First-principles data

formula & space group & method & result & lab value \\
\hline
ThZrCo$_{2}$Ge$_{4}$ & Immm, orthorhombic & DFT (r2SCAN) & density 8.93 g/cm³; cohesive energy 5.19 eV/atom; states at Fermi level 0.423 per eV per atom & - \\
gallium oxyhydroxide (GaO(OH)) & R3m, rhombohedral & DFT (PBEsol) & density 4.89 g/cm³ & GaO(OH) (orthorhombic, Pnma): density = 5.23 g/cm³ (298 K) \\
Li2Hg3 & P4/mbm & DFT (r2SCAN) & density 10.36 g/cm³; energy above competing phases 29 meV/atom; cohesive energy 1.20 eV/atom; states at Fermi level 0.28 per eV per atom & - \\
delta-titanium dihydride & Fm$\bar{3}$m, cubic & DFT (PBEsol) & density 3.96 g/cm³; states at Fermi level 0.67 per eV per atom & density = 3.75 g/cm³ (fcc) \\